Relaxed structures from a DFT study of Au on Si's site next to interstitial Li in Si (Fd-3m)

They can include metastable forms and reference structures, such as a clean host or a free molecule. Learned potentials proposed many of the starting structures, and made any amorphous part.

A periodic cell (AuLiSi215, charge -2), relaxed in HSE06:
217
Lattice="16.3327 0 0 0 0 16.3327 0 -16.3327 0" pbc="T T T"
Si 11.575 -15.661 0.65
Si 14.283 -2.037 0.65
Si 0.692 -15.665 0.695
Si 6.13 -15.653 0.678
Si 3.408 -12.93 0.682
Si 8.853 -12.937 0.675
Si 14.279 -12.919 0.695
Si 0.681 -10.204 0.682
Si 6.128 -10.21 0.68
Si 11.57 -10.211 0.678
Si 3.401 -7.483 0.68
Si 8.849 -7.487 0.679
Si 14.291 -7.481 0.678
Si 0.675 -4.758 0.675
Si 6.125 -4.763 0.679
Si 11.578 -4.789 0.705
Si 3.4 -2.042 0.678
Si 8.823 -2.033 0.705
Si 4.769 -14.293 2.04
Si 10.221 -14.304 2.026
Si 15.654 -14.29 2.037
Si 2.042 -11.57 2.04
Si 7.491 -11.574 2.037
Si 4.765 -8.847 2.039
Si 10.209 -8.849 2.04
Si 15.652 -8.843 2.04
Si 2.038 -6.121 2.037
Si 7.488 -6.124 2.04
Si 4.762 -3.403 2.04
Si 10.205 -3.406 2.039
Si 15.641 -3.39 2.027
Si 12.93 -0.682 2.027
Si 12.935 -11.557 2.053
Si 12.926 -6.144 2.06
Si 2.055 -0.677 2.053
Si 7.468 -0.686 2.06
Si 3.411 -15.653 3.408
Si 8.85 -15.653 3.398
Si 14.29 -15.655 3.394
Si 0.68 -12.932 3.4
Si 6.128 -12.931 3.4
Si 11.569 -12.932 3.397
Si 3.404 -10.208 3.401
Si 8.848 -10.21 3.4
Si 14.291 -10.201 3.408
Si 0.681 -7.484 3.4
Si 6.127 -7.485 3.401
Si 11.569 -7.496 3.412
Si 3.401 -4.764 3.4
Si 8.849 -4.763 3.403
Si 14.292 -4.761 3.398
Si 0.679 -2.043 3.397
Si 6.116 -2.043 3.412
Si 11.571 -2.041 3.395
Si 2.043 -14.29 4.762
Si 7.488 -14.293 4.759
Si 12.931 -14.294 4.76
Si 4.766 -11.57 4.762
Si 10.209 -11.571 4.76
Si 15.654 -11.569 4.762
Si 2.042 -8.846 4.762
Si 7.488 -8.847 4.763
Si 12.932 -8.846 4.762
Si 4.765 -6.123 4.763
Si 10.209 -6.124 4.765
Si 15.652 -6.124 4.759
Si 2.041 -3.402 4.76
Si 7.488 -3.403 4.765
Si 12.93 -3.401 4.762
Si 4.766 -0.68 4.762
Si 10.21 -0.682 4.762
Si 15.651 -0.681 4.76
Si 0.68 -15.652 6.122
Si 6.12 -15.653 6.117
Si 11.572 -15.653 6.126
Si 3.403 -12.931 6.125
Si 8.845 -12.93 6.12
Si 14.292 -12.931 6.122
Si 0.681 -10.208 6.125
Si 6.127 -10.208 6.124
Si 11.567 -10.196 6.112
Si 3.404 -7.485 6.124
Si 8.848 -7.483 6.126
Si 14.291 -7.491 6.117
Si 0.681 -4.766 6.12
Si 6.128 -4.764 6.126
Si 11.57 -4.762 6.127
Si 3.416 -2.044 6.112
Si 8.85 -2.042 6.127
Si 14.291 -2.04 6.126
Si 4.766 -14.29 7.485
Si 10.198 -14.295 7.48
Si 15.649 -14.296 7.491
Si 2.042 -11.57 7.486
Si 7.487 -11.57 7.486
Si 12.933 -11.544 7.46
Si 4.766 -8.846 7.486
Si 10.209 -8.844 7.487
Si 15.654 -8.846 7.485
Si 2.042 -6.124 7.486
Si 7.491 -6.121 7.49
Si 12.935 -6.137 7.473
Si 4.768 -3.402 7.487
Si 10.219 -3.393 7.497
Si 15.649 -3.414 7.48
Si 2.068 -0.678 7.46
Si 7.475 -0.677 7.473
Si 12.925 -0.687 7.495
Si 3.406 -15.652 8.848
Si 8.833 -15.665 8.836
Si 0.68 -12.932 8.848
Si 6.128 -12.932 8.848
Si 11.55 -12.88 8.796
Si 3.403 -10.208 8.847
Si 8.845 -10.203 8.846
Si 14.292 -10.206 8.848
Si 0.68 -7.484 8.848
Si 6.128 -7.484 8.847
Si 11.569 -7.481 8.849
Si 3.408 -4.766 8.846
Si 14.28 -4.778 8.836
Si 0.731 -2.062 8.796
Si 6.131 -2.043 8.849
Si 14.288 -15.656 8.855
Si 8.853 -4.758 8.853
Si 11.573 -2.039 8.874
Si 2.037 -14.296 10.212
Si 7.491 -14.29 10.206
Si 12.839 -14.249 10.165
Si 4.766 -11.569 10.206
Si 10.197 -11.564 10.212
Si 15.649 -11.575 10.212
Si 2.042 -8.846 10.206
Si 7.488 -8.843 10.209
Si 12.931 -8.844 10.21
Si 4.769 -6.124 10.209
Si 10.221 -6.11 10.22
Si 15.654 -6.121 10.206
Si 2.048 -3.414 10.211
Si 7.501 -3.39 10.22
Si 12.97 -3.4 10.207
Si 15.695 -0.773 10.165
Si 4.768 -0.681 10.21
Si 10.211 -0.642 10.207
Si 0.673 -15.656 11.572
Si 6.134 -15.655 11.571
Si 11.563 -15.655 11.571
Li 14.253 -15.691 11.608
Si 3.406 -12.931 11.568
Si 8.833 -12.919 11.581
Si 14.288 -12.939 11.572
Si 0.68 -10.206 11.568
Si 6.12 -10.201 11.569
Si 11.572 -10.21 11.569
Si 3.411 -7.491 11.569
Si 8.85 -7.481 11.569
Si 14.29 -7.478 11.571
Si 0.692 -4.778 11.581
Si 6.13 -4.761 11.569
Si 11.575 -4.733 11.577
Si 3.402 -2.04 11.569
Si 8.878 -2.037 11.577
Si 14.289 -2.049 11.572
Si 4.768 -14.294 12.93
Si 10.211 -14.291 12.89
Si 7.475 -11.557 12.926
Si 12.925 -11.579 12.935
Si 2.068 -11.544 12.927
Si 4.766 -8.846 12.929
Si 10.211 -8.846 12.931
Si 15.651 -8.844 12.93
Si 2.055 -6.137 12.926
Si 7.468 -6.144 12.935
Si 12.93 -6.11 12.931
Si 4.766 -3.401 12.931
Si 15.654 -3.4 12.89
Si 2.033 -0.686 12.935
Si 7.501 -0.682 12.93
Si 15.696 -14.249 13.021
Si 10.193 -3.419 12.974
Au 12.867 -0.744 12.993
Si 3.402 -15.653 14.289
Si 8.878 -15.661 14.286
Si 14.29 -15.655 14.298
Si 11.573 -12.958 14.287
Si 0.731 -12.88 14.311
Si 6.131 -12.932 14.292
Si 3.416 -10.196 14.293
Si 8.85 -10.211 14.291
Si 14.291 -10.21 14.289
Si 0.679 -7.481 14.292
Si 6.116 -7.496 14.292
Si 11.571 -7.479 14.29
Si 3.4 -4.762 14.291
Si 8.823 -4.789 14.282
Si 14.283 -4.734 14.286
Si 11.519 -2.093 14.342
Si 0.653 -2.039 14.288
Si 6.133 -2.041 14.29
Si 7.501 -14.304 15.639
Si 12.97 -14.291 15.649
Si 10.219 -11.581 15.642
Si 15.64 -6.11 15.639
Si 2.031 -3.393 15.642
Si 15.654 -0.641 15.649
Si 2.047 -14.295 15.663
Si 4.768 -11.571 15.651
Si 15.649 -11.564 15.663
Si 2.041 -8.844 15.651
Si 7.488 -8.849 15.652
Si 12.93 -8.846 15.65
Si 4.762 -6.124 15.652
Si 10.205 -6.122 15.655
Si 7.489 -3.406 15.655
Si 12.887 -3.419 15.668
Si 4.766 -0.682 15.65
Si 10.192 -0.725 15.668
